Compound	Space group	System	Functional	Remark	Result
aluminum nitride	P6$_{3}$mc	ordered alloy formed by replacing 1 out of every 4 Al atoms with Sc, wurtzite structure, neutral Al3ScN4 cell of symmetry P3m1, Sc fills whole (0001) planes, in tension along [0001], other stresses relaxed	DFT-r2SCAN	-	transverse strain (perpendicular to the load and to [2-1-10], at 1% tensile strain) -0.3 %; transverse strain (perpendicular to the load and to [2-1-10], at 2.5% tensile strain) -0.6 %; transverse strain (perpendicular to the load and to [2-1-10], at 5% tensile strain) -1.1 %; transverse strain (perpendicular to the load and to [2-1-10], at 7.5% tensile strain) -1.4 %; transverse strain (perpendicular to the load and to [2-1-10], at 10% tensile strain) -1.7 %; transverse strain (perpendicular to the load and to [2-1-10], at 12.5% tensile strain) -1.9 %
AuAl2	Fm-3m	fluorite-type structure, in tension along [100], other stresses relaxed	DFT-r2SCAN	-	transverse strain (perpendicular to the load and to [010], at 15% tensile strain) -5.2 %
silicon	Fd-3m	under a constant hydrostatic pressure of 4 GPa, in tension along [111], other stresses relaxed, stress and strain counted from the hydrostatic state	DFT-r2SCAN	-	transverse strain (along [1-10], at 15% tensile strain) -2.1 %; transverse strain (along [1-10], at 17.5% tensile strain) -2.2 %; transverse strain (along [1-10], at 20% tensile strain) -2.5 %; transverse strain (along [1-10], at 22.5% tensile strain) -2.6 %; transverse strain (along [1-10], at 25% tensile strain) -2.9 %
carbon	P6$_{3}$/mmc	graphitic structure, in tension along [2-1-10], other stresses relaxed	r²SCAN+rVV10	-	transverse strain (along [0001], at 1% tensile strain) 0.2 %; transverse strain (along [0001], at 2.5% tensile strain) 0.4 %; transverse strain (along [0001], at 5% tensile strain) 0.2 %; transverse strain (along [0001], at 7.5% tensile strain) -0.1 %; transverse strain (along [0001], at 10% tensile strain) 0.6 %; transverse strain (along [0001], at 12.5% tensile strain) 1.0 %
platinum dialuminide	Fm-3m	fluorite-type structure, in tension along [100], other stresses relaxed	DFT-r2SCAN	past the first instability in r2SCAN	transverse strain (along [010], at 10% tensile strain) -3.7 %; transverse strain (along [010], at 12.5% tensile strain) -4.6 %; transverse strain (along [010], at 15% tensile strain) -5.5 %; transverse strain (along [010], at 17.5% tensile strain) -6.3 %; transverse strain (along [010], at 20% tensile strain) -7.0 %; transverse strain (along [010], at 22.5% tensile strain) -7.7 %
silicon nitride	P6$_{3}$/m	β-Si3N4-type structure, in tension along [0001], other stresses relaxed	DFT-r2SCAN	-	transverse strain (perpendicular to the load and to [2-1-10], at 26.9% tensile strain) -7.4 %
silicon carbide	F-43m	in tension along [110], other stresses relaxed	DFT-r2SCAN	-	transverse strain (along [001], at 15% tensile strain) -5.5 %; transverse strain (along [001], at 17.5% tensile strain) -6.5 %; transverse strain (along [001], at 20% tensile strain) -7.5 %; transverse strain (along [001], at 22.5% tensile strain) -8.6 %; transverse strain (along [001], at 25% tensile strain) -9.7 %; transverse strain (along [001], at 27.5% tensile strain) -11.0 %
magnesium oxide	Fm-3m	in tension along [111], other stresses relaxed	DFT-r2SCAN	past the first instability in r2SCAN	transverse strain (perpendicular to the load and to [1-10], at 17.5% tensile strain) -0.6 %; transverse strain (perpendicular to the load and to [1-10], at 20% tensile strain) -0.4 %; transverse strain (perpendicular to the load and to [1-10], at 22.5% tensile strain) -0.1 %; transverse strain (perpendicular to the load and to [1-10], at 25% tensile strain) 0.1 %; transverse strain (perpendicular to the load and to [1-10], at 27.5% tensile strain) 0.4 %; transverse strain (perpendicular to the load and to [1-10], at 30% tensile strain) 0.8 %
germanium telluride	R3m	polar rhombohedral structure, in tension along [0001], other stresses relaxed	DFT-r2SCAN	-	transverse strain (along [2-1-10], at 8.8% tensile strain) -1.3 %; transverse strain (along [2-1-10], at 10% tensile strain) -1.5 %; transverse strain (along [2-1-10], at 11% tensile strain) -1.6 %; transverse strain (along [2-1-10], at 12.5% tensile strain) -1.8 %; transverse strain (along [2-1-10], at 15% tensile strain) -2.2 %
cobalt disilicide	Fm-3m	fluorite-type structure, in tension along [111], other stresses relaxed	DFT-r2SCAN	-	transverse strain (perpendicular to the load and to [1-10], at 1% tensile strain) -0.3 %; transverse strain (perpendicular to the load and to [1-10], at 2.5% tensile strain) -0.7 %; transverse strain (perpendicular to the load and to [1-10], at 5% tensile strain) -1.4 %; transverse strain (perpendicular to the load and to [1-10], at 7.5% tensile strain) -2.2 %; transverse strain (perpendicular to the load and to [1-10], at 8.8% tensile strain) -2.6 %
molybdenum disilicide	I4/mmm	C11b structure, under a constant hydrostatic pressure of 4 GPa, in tension along [001], other stresses relaxed, stress and strain counted from the hydrostatic state	DFT-r2SCAN	-	transverse strain (perpendicular to the load and to [100], at 1% tensile strain) -0.2 %; transverse strain (perpendicular to the load and to [100], at 2.5% tensile strain) -0.5 %; transverse strain (perpendicular to the load and to [100], at 5% tensile strain) -0.9 %; transverse strain (perpendicular to the load and to [100], at 7.5% tensile strain) -1.3 %; transverse strain (perpendicular to the load and to [100], at 10% tensile strain) -1.7 %
indium phosphide	F-43m	in tension along [221], other stresses relaxed	DFT-r2SCAN	-	transverse strain (along [1-10], at 15% tensile strain) -0.2 %; transverse strain (along [1-10], at 17.5% tensile strain) -0.1 %; transverse strain (along [1-10], at 20% tensile strain) 0.1 %; transverse strain (along [1-10], at 22.5% tensile strain) 0.2 %